Simulation summary

monoclinic Al4NAs3 in C2, no. 5, point defect Al_i×, 48-atom supercell / PBEsol / density of states within about 0.4 eV of the Fermi energy 0.092 states/eV per atom
rhombohedral MgYSc2Zn4 in R-3m, no. 166, point defect La_Y, dopant: La, 25% / HSE06 / density of states within about 0.4 eV of the Fermi energy 0.509 states/eV per atom
AuIn2 in Fm-3m, Hg substituting for In, 1 in 16 / PBEsol / density of states within about 0.4 eV of the Fermi energy 0.332 states/eV per atom
cubic NiSn2 in Fm-3m, no. 225, point defect Sn_i×, 24-atom supercell / PBEsol (remark: doubtful) / density of states within about 0.4 eV of the Fermi energy 0.496 states/eV per atom